At the AM05 level, ordered Ta₀.₂₅Nb₀.₇₅Mo [Pmmm] shows a mean density of states in a window of roughly ±0.2 eV centred on EF of 0.609 states/eV per atom.